Calculated properties

| compound | space group | case | theory | result |
|---|---|---|---|---|
| U3Sb4 | I-43d | Ge substituting for Sb, 12.5% Ge | PBEsol | total spin magnetic moment of the cell 11.02 μB; largest local magnetic moment (spin contribution) 1.731 μB |
| La2RuPd | Fm-3m | - | HSE06 | DOS near EF (about ±0.4 eV) 0.450 states/eV per atom |